| Crystal | Symmetry | Theory | Result |
|---|---|---|---|
| Ru2GaAl | Fm-3m | r2SCAN | modulus of rigidity 112 GPa; elastic modulus 288 GPa; Poisson ratio 0.29; density 9.28 g cm⁻³; incompressibility K 226 GPa; A^U 0.25 |
| TiRuIrGa | F-43m, #216 | HSE06 | calculated min. direct gap 0.58 eV; calculated energy gap including spin-orbit interaction 0.53 eV; calculated minimum direct band gap with spin-orbit coupling 0.58 eV |
| MgHf2Ir2 | P4/mbm | r2SCAN | ε2^inter(0.5 eV) 55; ε2^inter(0.75 eV) 33; ε2^inter(1 eV) 25; ε2^inter(1.25 eV) 18; ε2^inter(1.5 eV) 17; ε2^inter(2 eV) 15 |
| RbRuH2Cl8 | P-1, #2 | r2SCAN+rVV10 | conduction-band density-of-states effective mass 11 m₀; conduction-band effective DOS at 300 K 8.8e+20 cm^-3; ΔE to next CB (same spin) 0.01 eV; mh* 7.7 m₀; valence band DOS mass 10 m₀; effective valence band density of states (300 K) 8e+20 cm^-3 |